Computed values

In4PAs2Sb (space group P3m1, trigonal), P3m1 order with 10% unlike pairs by DFT-r2SCAN → density ρ 5.376 g/cm3, average nearest-neighbour interatomic distance 2.643 Å, lattice parameter a 4.352 Å, c-axis length 28.69 Å